First-principles data

Formula & System & Method & Remark & Smallest principal value of the zero-frequency dielectric tensor & Second-largest eigenvalue of the total (electronic + ionic) dielectric tensor & Static dielectric constant κ along the highest-permittivity principal axis \\
\hline
perovskite SrZrO3 with 1 Ga and 1 Ta both substituting for Zr per 8 formula units & lowest-energy configuration found, zero stress, SG P-1, pseudocubic a ≤ b ≤ c, single-domain, 0 K, strain held fixed & r2SCAN+rVV10 with PBEsol's Born charges and ε∞ & this method missed its lab check & 30.6 & 36.0 & 51.0 \\
perovskite BaTiO3 with 1 Na for Ba and 1 Ta for Ti in 8 formula units & one quasi-random cell, stress-free, space group Cm, pseudocubic axes a ≤ b ≤ c, single domain at 0 K and fixed strain & DFT (PBEsol) & the same calculation in r2SCAN+rVV10 missed its lab check; the cell is polar, so this may be a frozen ferroelectric's response & 41.6 & 66.6 & 70.2 \\
perovskite-type BaTiO3 in which bismuth replaces 2 of the barium atoms and scandium replaces 2 of the titanium atoms in 8 formula units & one SQS configuration, stress-free cell, SG Cm, axes ordered a ≤ b ≤ c (pseudocubic), single domain, 0 K, fixed strain & DFT (PBEsol) & the same calculation in r2SCAN+rVV10 missed its lab check; the cell is polar, so this may be a frozen ferroelectric's response & 21.6 & 50.9 & 94.2 \\
perovskite BaTiO3 with 1 La and 1 Na both substituting for Ba per 8 formula units & T = 0 K, single domain, strain fixed at the zero-stress geometry, most favorable configuration found, SG Cm, pseudocubic a ≤ b ≤ c & DFT (PBEsol) & the same calculation in r2SCAN+rVV10 missed its lab check; functionals disagree over twofold along one direction; the cell is polar, so this may be a frozen ferroelectric's response & 49.7 & 105 & 143 \\
perovskite SrZrO3 with 6 Hf for Zr in 8 formula units & one quasi-random cell, stress-free, space group P21/m, pseudocubic axes a ≤ b ≤ c, single domain at 0 K and fixed strain & r2SCAN+rVV10 with PBEsol's Born charges and ε∞ & this method missed its lab check & 26.7 & 29.9 & 30.5 \\
perovskite (SrZrO3)_8 cell with 1 H inserted interstitially and Y occupying 1 of the Zr positions & most stable configuration found, fully relaxed, P1 symmetry, pseudocubic a ≤ b ≤ c, clamped single-domain values at 0 K & r2SCAN+rVV10 with PBEsol's Born charges and ε∞ & this method missed its lab check; the cell is polar, so this may be a frozen ferroelectric's response & 28.8 & 33.4 & 38.5 \\
perovskite SrZrO3 with 2 Er for Zr and 1 O vacancy in 8 formula units & lowest arrangement found, stress-free, space group Pm, pseudocubic axes a ≤ b ≤ c, single domain at 0 K and fixed strain & r2SCAN+rVV10 with PBEsol's Born charges and ε∞ & this method missed its lab check; the cell is polar, so this may be a frozen ferroelectric's response & 26.2 & 29.1 & 35.5 \\
a (001) superlattice of perovskite SrTiO3 and SrHfO3 & 1 and 3 cation planes in turn, stress-free, space group Pc, pseudocubic axes a ≤ b, single domain at 0 K and fixed strain & DFT (PBEsol) & not checked against measurements; the cell is polar, so this may be a frozen ferroelectric's response; omits the quantum motion that keeps real SrTiO3 non-polar & 30.7 & 30.9 & 43.1 \\
rutile TiO2–GeO2 with (101) superlattice ordering & period of 2 + 2 cation planes, zero-stress cell, P21/c symmetry, axes of the ideal rutile cell, single domain, constant strain, T = 0 K & DFT (LDA) & the same calculation in r2SCAN+rVV10 missed its lab check; undoped rutile TiO2 comes out much too soft & 23.2 & 29.8 & 37.3 \\
rutile TiO2 with 1 Sc for Ti and 1 V for Ti in 16 formula units & lowest arrangement found, stress-free, space group Cm, the ideal rutile cell's axes a ≤ b, single domain at 0 K and fixed strain & DFT (PBEsol) & the same calculation in r2SCAN+rVV10 missed its lab check; the cell is polar, so this may be a frozen ferroelectric's response; undoped rutile TiO2 comes out much too soft & 249 & 250 & 446 \\
anatase-phase TiO2/SiO2 superlattice with (100) interfaces & 2 and 2 cation planes in turn, stress-free, space group P2/m, the ideal anatase cell's axes, single domain at 0 K and fixed strain & DFT (LDA) & the same calculation in r2SCAN+rVV10 missed its lab check & 11.1 & 14.6 & 21.8 \\
TiO2 in the rutile structure with Ti partially replaced by Al and Mo (2 and 1, respectively, in 16 formula units) & lowest-energy ordering found, stress-free Cm structure, ideal rutile setting with a ≤ b, clamped single-domain response at 0 K & r2SCAN+rVV10 with PBEsol's Born charges and ε∞ & this method missed its lab check; functionals disagree on whether it's polar; the cell is polar, so this may be a frozen ferroelectric's response; undoped rutile TiO2 comes out much too soft & 181 & 204 & 219 \\
perovskite-type SrTiO3 in which bismuth replaces 4 of the strontium atoms and scandium replaces 4 of the titanium atoms in 8 formula units & one SQS, relaxed to zero stress, SG Cc, axes pseudocubic with a ≤ b ≤ c, single-domain state at 0 K, constant-strain & r2SCAN+rVV10 with PBEsol's Born charges and ε∞ & this method missed its lab check; the cell is polar, so this may be a frozen ferroelectric's response; omits the quantum motion that keeps real SrTiO3 non-polar & 25.8 & 40.8 & 66.0 \\
rock-salt MgO with 2 Ti for Mg and 2 Mg vacancies per 16 formula units & lowest-energy configuration found, zero stress, SG C2/m, pseudocubic a ≤ b ≤ c, single-domain, 0 K, strain held fixed & DFT (LDA) & the same calculation in r2SCAN+rVV10 missed its lab check; r2SCAN+rVV10 misses the rise in permittivity seen in real (Be,Mg)O films & 10.6 & 15.5 & 18.9 \\
rock-salt MgO with 4 B for Mg and 2 Mg vacancies per 16 formula units & T = 0 K, single domain, strain fixed at the zero-stress geometry, most favorable configuration found, SG Cm, pseudocubic a ≤ b ≤ c & DFT (PBEsol) & the same calculation in r2SCAN+rVV10 missed its lab check; the rock-salt cell is partly reconstructed; r2SCAN+rVV10 misses the rise in permittivity seen in real (Be,Mg)O films & 7.47 & 7.92 & 8.11 \\